Formula, System, Method, Remark, Adsorption energy before reaction (negative if bound) [eV], Reaction energy (from the separated reactants to the separated products) [eV], "Reaction energy (from the separated reactants to the adsorbed products, before desorption) [eV]", Desorption energy of the gaseous product [eV]
H-covered Si(001)-2×1 with rebonded SB steps, "reaction BCl3(g) + H* → BCl2* + HCl(g) (exchange with a surface group; the two bonds swap partners) at a surface Si atom that is rebonded to a step, 4.73 nm² cell", RPBE//r2SCAN+rVV10, not checked against measurements, 0.26, 0.93, 1.19, -0.26
α-cristobalite SiO2(101) with 4.9 single silanols per nm², "reaction O-Si(nPr)Cl2* + H → O-Si(nPr)Cl* + HCl (ligand's removal by a hydrogen atom; following O-H* + Si(nPr)Cl3 → O-Si(nPr)Cl2* + HCl; the grafted Si is bonded to one O of the surface), 1.63 nm² cell", rev-vdW-DF2//r2SCAN+rVV10, not checked against measurements, -0.04, 0.20, -0.10, 0.30